DFT results

r²SCAN+SOC predicts that holes in LaPdAs (space group P63/mmc) (remark: The undoped crystal's own electrons and holes change the coefficient by 10 μV/K or more up to 10²⁰ per cm³ at 300 K, up to 10²⁰ at 600 K and up to 10²⁰ at 900 K, and the second set's often at heavier doping and lower temperature too. Those values, of which some even have their sign reversed, hang on the overlap, and on giving electrons and holes the same relaxation time. r2SCAN can close a real gap. HSE06 gives these bands no gap) has an absolute Seebeck coefficient S(T = 600 K) at doping level N = 1e+19 cm⁻³ of 1 uV/K.